1. (001) SnF4, ligand transfer F* + Si(CH3)4 → CH3* + SiF(CH3)3, which hands CH3 to a top Sn atom (originally bonded to 6 F), 1.65 nm² cell: r2SCAN+rVV10 bond length of the newly formed C–Sn bond in the product state 2.10 Å